Calculated properties

Within r2SCAN, tetragonal (P42/nmc) ZrO2 with Sr on 6.25% of the cation sites and Ta on 12.5% of the cation sites (stress-free, one quasi-random Zr26Ta4Sr2O64 cell) (remark: the same calculation in r2SCAN+rVV10 missed its lab check; the tetragonal cell is distorted, and is tetragonal only on average) is found to have an ε_r^S (static, mean) of 37.2, a lowest eigenvalue of the clamped static dielectric tensor of 19.4, an intermediate principal static κ at fixed strain of 37.4 and a maximum principal static dielectric constant, strain-clamped of 54.7. Within r²SCAN+rVV10, monoclinic (P21/c) ZrO2 with Ge on 3.12% of the cation sites and Sn on 3.12% of the cation sites (stress-free, one quasi-random Zr30GeSnO64 cell) is found to have an ε_r^S (static, mean) of 19.7, a lowest eigenvalue of the clamped static dielectric tensor of 16.2, an intermediate principal static κ at fixed strain of 20.2 and a maximum principal static dielectric constant, strain-clamped of 22.6. Within PBEsol, TiO2:Zn,F (rutile, 1 Zn_Ti + 2 F_O in 16 f.u.) (most stable arrangement identified, unstressed, Cm (No. 8), ideal rutile frame with a ≤ b, mechanically clamped monodomain at 0 K) (remark: the same calculation in r2SCAN+rVV10 missed its lab check; functionals disagree on whether it's polar; the cell is polar, so this may be a frozen ferroelectric's response; undoped rutile TiO2 comes out much too soft) is found to have a mean zero-frequency dielectric permittivity ε(0) of 348, a zero-frequency relative permittivity along a of 343, a static relative permittivity along the b axis of 343 and a c-axis static dielectric constant of 358. monoclinic (P21/c) ZrO2 with Gd on 12.5% of the cation sites and compensating vacancies on 3.12% of the O sites (clamped to the polar phase's (001) plane at +2% biaxial strain, in its own lowest orientation, one quasi-random Zr28Gd4O62 cell) was studied in r2SCAN (remark: not checked against measurements), where its ε_r^S (static, mean) equals 20.2, its out-of-plane static dielectric constant at constant strain, long and twofold axes lying in the film plane equals 22.4, its ⟨ε_∞⟩ equals 4.70, its lowest eigenvalue of the clamped static dielectric tensor equals 17.6, its intermediate principal static κ at fixed strain equals 20.6 and its maximum principal static dielectric constant, strain-clamped equals 22.4. Within r²SCAN+rVV10 with PBEsol's Born charges and ε∞, rutile-phase TiO2 containing 1 Nd and 1 Ta in place of Ti atoms per 16 formula units (most stable arrangement identified, unstressed, Cm (No. 8), ideal rutile frame with a ≤ b, mechanically clamped monodomain at 0 K) (remark: this method missed its lab check; the rutile cell is partly reconstructed; the rutile cell can't hold a distortion that may lower it; the cell is polar, so this may be a frozen ferroelectric's response; undoped rutile TiO2 comes out much too soft) is found to have a mean zero-frequency dielectric permittivity ε(0) of 209, a zero-frequency relative permittivity along a of 208, a static relative permittivity along the b axis of 208 and a c-axis static dielectric constant of 212. Within LDA, the Ruddlesden-Popper phase Ba4Zr3O10 ((001) film at +2% biaxial strain, space group Cmce, the ideal Ruddlesden-Popper cell's axes a ≤ b, single domain at 0 K and fixed strain) (remark: not checked against measurements; its symmetry isn't settled) is found to have a mean zero-frequency dielectric permittivity ε(0) of 85.8, a static out-of-plane permittivity of 24.3, a zero-frequency relative permittivity along a of 117, a static relative permittivity along the b axis of 117 and a c-axis static dielectric constant of 24.3. Within HSE06, monoclinic ZrO2 (P21/c) alloyed with Mg and W at 6.25% and 6.25% of the metal sites, respectively (zero stress, one Zr28Mg2W2O64 special quasirandom structure (SQS)) is found to have an ε_r^S (static, mean) of 20.5, a lowest eigenvalue of the clamped static dielectric tensor of 16.7, an intermediate principal static κ at fixed strain of 21.5 and a maximum principal static dielectric constant, strain-clamped of 23.1. a perovskite (SrHfO3)_8 cell with Nd occupying 2 of the Sr positions and 1 more left vacant (most favorable arrangement found, cell and ions relaxed, space group Pm, pseudo-cubic axes with a ≤ b ≤ c, monodomain fixed-strain response at 0 K) was studied in PBEsol (remark: the same calculation in r2SCAN+rVV10 missed its lab check), where its mean zero-frequency dielectric permittivity ε(0) equals 25.7, its zero-frequency relative permittivity along a equals 28.1, its static relative permittivity along the b axis equals 25.1 and its c-axis static dielectric constant equals 23.8. Within r²SCAN+rVV10, (Y, P)-codoped t-HfO2 (P42/nmc) with dopants on 3.12% and 3.12% of cation sites, respectively (zero stress, one Hf30YPO64 special quasirandom structure (SQS)) (remark: this method missed its lab check; the tetragonal cell is distorted, and is tetragonal only on average; the cell is held, and may deform if free) is found to have an ε_r^S (static, mean) of 41.1, a lowest eigenvalue of the clamped static dielectric tensor of 22.3, an intermediate principal static κ at fixed strain of 47.9 and a maximum principal static dielectric constant, strain-clamped of 53.1. Y,Cl-codoped polar orthorhombic ZrO2 (Pca2₁) with Y on 3.12% of cation sites and Cl on 1.56% of anion sites (zero stress, one Zr31YO63Cl special quasirandom structure (SQS)) was studied in PBEsol, where its ε_r^S (static, mean) equals 26.5, its static dielectric tensor component ε_11 at fixed strain, with 1 along the long axis a equals 22.8, its static dielectric tensor component ε_22 at constant strain equals 28.9 and its ε_33^S (static, polar axis c) equals 27.7. monoclinic P21/c HfO2 with 3.12% Ca substitution on the cation sublattice and, on the O sublattice, 1.56% charge-compensating plus 1.56% uncompensated vacancies (zero stress, one Hf31CaO62 special quasirandom structure (SQS)) was studied in r2SCAN (remark: not checked against measurements), where its ε_r^S (static, mean) equals 17.6, its ⟨ε_∞⟩ equals 4.65, its lowest eigenvalue of the clamped static dielectric tensor equals 14.7, its intermediate principal static κ at fixed strain equals 18.3 and its maximum principal static dielectric constant, strain-clamped equals 19.7. Within PBEsol, a perovskite (SrZrO3)_8 cell with N occupying 2 of the O positions and 1 more left vacant (0 K clamped monodomain response, lowest-energy atomic arrangement found, zero-stress geometry in P1, axes a_pc ≤ b_pc ≤ c_pc) (remark: the same calculation in r2SCAN+rVV10 missed its lab check; the cell is polar, so this may be a frozen ferroelectric's response) is found to have a mean zero-frequency dielectric permittivity ε(0) of 37.2, a zero-frequency relative permittivity along a of 37.3, a static relative permittivity along the b axis of 38.2 and a c-axis static dielectric constant of 36.0. Al,Y-codoped t-HfO2 (P42/nmc) with 3.12% Al and 3.12% Y on the cation sublattice and 1.56% of O sites vacant for charge compensation (zero stress, one Hf30AlYO63 special quasirandom structure (SQS)) was studied in r2SCAN (remark: the same calculation in r2SCAN+rVV10 missed its lab check; the tetragonal cell is distorted, and is tetragonal only on average), where its ε_r^S (static, mean) equals 30.8, its lowest eigenvalue of the clamped static dielectric tensor equals 18.5, its intermediate principal static κ at fixed strain equals 34.2 and its maximum principal static dielectric constant, strain-clamped equals 39.7. Within LDA, tetragonal (P42/nmc) ZrO2 with La on 12.5% of the cation sites and Mo on 6.25% of the cation sites (stress-free, one quasi-random Zr26La4Mo2O64 cell) (remark: the same calculation in r2SCAN+rVV10 missed its lab check; the tetragonal cell is distorted, and is tetragonal only on average) is found to have an ε_r^S (static, mean) of 34.4, a lowest eigenvalue of the clamped static dielectric tensor of 28.8, an intermediate principal static κ at fixed strain of 34.3 and a maximum principal static dielectric constant, strain-clamped of 40.2. Within PBEsol, Ruddlesden-Popper Sr5Ti4O13 with 2 Pb for Sr in 2 formula units (lowest arrangement found, stress-free, space group P-1, the ideal Ruddlesden-Popper cell's axes a ≤ b, single domain at 0 K and fixed strain) (remark: the same calculation in r2SCAN+rVV10 missed its lab check; a very soft mode makes the permittivity uncertain along one axis; functionals disagree over twofold along one direction) is found to have a mean zero-frequency dielectric permittivity ε(0) of 334, a zero-frequency relative permittivity along a of 770, a static relative permittivity along the b axis of 123 and a c-axis static dielectric constant of 110. monoclinic ZrO2 (P21/c) alloyed with Ba and Nb at 6.25% and 12.5% of the metal sites, respectively (zero stress, one Zr26Nb4Ba2O64 special quasirandom structure (SQS)) was studied in r²SCAN+rVV10, where its ε_r^S (static, mean) equals 24.0, its lowest eigenvalue of the clamped static dielectric tensor equals 18.4, its intermediate principal static κ at fixed strain equals 26.0 and its maximum principal static dielectric constant, strain-clamped equals 27.7.